Computed values

Crystal & Symmetry & System & Functional & Remark & Result \\
\hline
AlGa$_{5}$PAs$_{2}$Sb$_{3}$ & Pm & - & PET-OMat-S (machine-learned potential) & - & bulk modulus K 53 GPa \\
(010)-oriented In$_{2}$Ga$_{2}$AlAs$_{5}$ surface & Cm & film thickness 6.2 Å & GGA-PBEsol & - & VBM depth below vacuum 5.12 eV \\
(100)-oriented Sc$_{4}$AlN$_{5}$ surface & C2/m & film thickness 18.0 Å & r2SCAN meta-GGA & doubtful: it includes the strain energy of another functional's geometry & surface energy γ 3.80 J/m2 \\
KHgAs & P63/mmc & (11-20) surface, 6.8 Å film & GGA-PBEsol & - & surface energy γ 0.42 J/m2 \\